Simulation summary

Q: What does r²SCAN+rVV10 give for La4PI5 (space group C2/c, monoclinic)?
A: The net magnetization is 0.00 μ_B/atom.

Task: estimate the r²SCAN+rVV10 result for KNaNbOF5 (space group P4/nmm).
Answer: net magnetization 0.00 μ_B/atom

Q: What does DFT-r2SCAN give for ordered K0.5Na0.5CrO2 (space group Imma, orthorhombic)?
A: The net magnetization is 0.75 μ_B/atom.

Task: estimate the r²SCAN+U result for MnGeF8 (space group C2/c, monoclinic) (remark: the magnetic order is undecided).
Answer: net magnetization 0.00 μ_B/atom

Task: estimate the r²SCAN+D4 result for Y3BiSe2S4 (space group P21/m, monoclinic).
Answer: net magnetization 0.00 μ_B/atom

Task: estimate the r²SCAN+rVV10 result for CsCoS2 (space group Immm, orthorhombic).
Answer: net magnetization 0.00 μ_B/atom

Q: What does DFT-r2SCAN give for Sc4Be3Ge4 (space group Pmm2, orthorhombic)?
A: The net magnetization is 0.00 μ_B/atom.

Q: What does r²SCAN+U give for CuTiF6 (space group P21/c)?
A: The net magnetization is 0.00 μ_B/atom.